Calculated properties

When H in place of one Co atom 0.9 Å below the Co/Si-terminated CoSi(100) surface (H sits at the side of the vacancy, whose formation is included) is calculated with r2SCAN+rVV10 on rescaled rev-vdW-DF2 geometries (remark: the same calculation in rev-vdW-DF2 missed its lab check on pure metals; the slab may have a lower magnetic state), the E_seg (vs. equivalent site 4.3 Å deep, negative when this site is preferred) is -0.89 eV.
When In diffusion along the [1-210] symmetric tilt boundary with a (10-12) boundary plane in hcp Ru is calculated with RPBE (remark: the same calculation in r2SCAN missed its lab check), the vacancy-mediated migration barrier of substitutional In on Ru sites along [1-210], as an In–vacancy pair is 2.46 eV and the vacancy-mediated migration barrier of substitutional In on Ru sites along [10-1-1], as an In–vacancy pair is 3.11 eV.
We ran rev-vdW-DF2//r2SCAN+rVV10 on the etch step *Hf + *OH + HF(g) → *Hf-F + H2O(g) (HF turning OH into H2O) on aminated m-HfO2(001) with 3.8 bridging NH2 and 3.8 bridging OH per nm² (1.06 nm² cell) (remark: not checked against measurements; other bonds change too; the path doesn't form the gaseous product; the surface is metastable, as it has a lower form) and found that its transition-state energy relative to the adsorbed products is 0.25 eV.
We ran DFT (r2SCAN) on a Zn atom (bonded to 3 O; to 4 O without the defect; 2.43 Å from the defect) at interstitial H (charge -1; as a hydroxyl; nearest metals Zn at 2.4 Å, In at 2.5 Å, Zn at 2.7 Å, In at 2.8 Å and In at 3.0 Å) in a-In–Ga–Zn–O with cation ratio In:Ga:Zn = 4:1:1 (remark: not checked against measurements; a learned potential made the glass; it may ionize in a larger cell; metals trap two of the electrons, and in HSE06 such forms are almost never as stable as charge +1; without the cell's charged background, about 0.2 eV higher per unit of positive charge; with the core hole its sign may differ) and found that its Zn 1s XPS binding energy shift (initial-state approximation) referenced to the mean of all Zn sites in the defect-free film is 0.79 eV and its Zn 1s BE shift (initial state only, same atom, defective minus pristine) is 0.60 eV.